Bi3Po2Te2 (space group R-3m), (0001) slab / r2SCAN+D4 / surface energy: 0.17 J/m²
CsGaSb4 (space group Pnma), (001) slab / r2SCAN+rVV10 (remark: may be polar) / surface energy: 0.52 J/m²
WBSe3 (space group P3m1), (10-15) slab / r2SCAN+rVV10 (remark: may be polar) / surface energy: 1.15 J/m²
SrSi(BO3)2 (space group R-3), (10-14) slab / r2SCAN / surface energy: 0.65 J/m²
Bi3InS6 (space group R3m), (0001) slab / r2SCAN+rVV10 / surface energy: 0.14 J/m²
Ta7CrFe8Sb8 (space group F-43m), (331) slab / r2SCAN / surface energy: 2.00 J/m²
Cs3InSbAs (space group Ima2), (141) surface / r2SCAN+rVV10 (remark: perhaps lowered by a distortion) / surface energy: 0.27 J/m²
MnCoSi4 (space group Cmce), (101) slab, nonmagnetic calculation / r2SCAN / surface energy: 1.80 J/m²